Calculated properties

[TPSSh] CdRb4P2 (R-3m): computed widest gap near the Fermi level = 1.392 eV, computed gap between filled and empty levels = 1.392 eV
[DFT (r2SCAN)] D019 Ir3W, (0001) surface, 4.4 Å film: surface energy = 2.68 J/m²
[r2SCAN+rVV10] β-tungsten, substitutional Fe dopant (12-fold site), 1 in 32: substitution energy = 0.53 eV
[DFT (r2SCAN)] In4ZnCa (Cmcm), (110) surface, 8.6 Å film: work function = 3.71 eV
[hybrid DFT (HSE06)] CaZnSbH (R-3m), (11-20) surface, 4.3 Å film: electron affinity = 2.73 eV
[DFT (r2SCAN)] IrCoSi4 (P4/mmm), Cu substitutional on Ir, 1 in 4: lattice constant a = 3.810 Å, lattice constant c = 5.659 Å, mean distance from the doped site to its 8 nearest neighbours = 2.430 Å, change in volume per atom = -0.750 %
[DFT (r2SCAN)] NbTa2C3 (P-3m1): formation energy = -0.72 eV per atom
[PET-OMat-S (machine-learned potential)] BaIrPtGa2 (P4/nmm), (100) surface, 10.9 Å film: surface energy = 0.86 J/m²
[MACE-MPA-0 (machine-learned potential)] Ta2W2S7Se (Cm), sheet, 1 layer (remark: doubtful: it includes the strain energy of another functional's geometry): formation energy = -0.91 eV per atom
[DFT (PBEsol)] Al2NbTi (I-4m2), Hg substitutional on Al (site 1 of 2), 1 in 18: density of states within about 0.4 eV of the Fermi level = 0.654 states/eV per atom
[DFT (r2SCAN)] Al4Ga2As5Sb (Cm), Si substitutional on As (site 2 of 5), 1 in 15: lattice constant a = 13.56 Å, lattice constant b = 4.034 Å, lattice constant c = 11.59 Å, mean distance from the doped site to its 4 nearest neighbours = 2.404 Å, change in volume per atom = -0.058 %
[DFT (PBEsol)] Co3Ta (I4/mmm), (100) surface, 7.2 Å film: density of states within about 0.2 eV of the Fermi level = 1.290 states/eV per atom, spin polarisation near the Fermi level = -38.05 %, largest spin moment on one atom = 1.538 μB
[DFT (r2SCAN)] InAl2GaP3As (Pm): bulk modulus = 80 GPa
[r2SCAN+SOC] GaZn2Pd4Mg (P4/mmm): density of states within about 0.4 eV of the Fermi level = 0.298 states/eV per atom
[vdW-DF2] NiCo2Rh (I4/mmm), (100) surface, 3.6 Å film: computed band gap = 0.00 eV
[DFT (r2SCAN)] Sn2Zn2NaK3 (Pm), neutral antisite Zn on the Na sublattice, 32-atom cell: mean outward shift of the defect site's first shell of neighbours = -0.123 Å, largest shift of a host atom = 0.710 Å
[DFT (LDA)] Ti4P3 (I-43d), neutral P-site vacancy, 28-atom cell, P-rich (remark: doubtful: it includes the strain energy of another functional's geometry): formation energy = 3.44 eV
[DFT (PBEsol)] Zn4Sc5Mg (P4/mmm): elastic constant C33 = 79.93 GPa, elastic constant C44 = 68.18 GPa, Poisson's ratio (Hill average) = 0.272, longitudinal speed of sound in a polycrystal = 5.236 km/s, transverse speed of sound in a polycrystal = 2.932 km/s, elastic Debye temperature = 364.3 K
[DFT (PBEsol)] Co6TaTi5 (Cmmm), (010) surface, 6.3 Å film: computed band gap = 0.00 eV
[PBEsol+SOC] Pd2MnO6 (P-31m): net magnetic moment = 0.33 μB per atom
[DFT (PBEsol)] Al2CuPd6 (Fmmm), (001) surface, 6.1 Å film: surface energy = 1.81 J/m²
[DFT (r2SCAN)] Al3AuSc2 (P6_3/mmc), (10-10) surface, 13.9 Å film: density of states within about 0.2 eV of the Fermi level = 0.749 states/eV per atom
[hybrid DFT (HSE06)] TlScK2Cl6 (R3), Ba substitutional on K (site 1 of 2), 1 in 8 (remark: doubtful: it includes the strain energy of another functional's geometry): substitution energy = -0.01 eV
[DFT (PBEsol)] CoIrRu (I4mm), Au substitutional on Ru, 1 in 9: substitution energy = 0.76 eV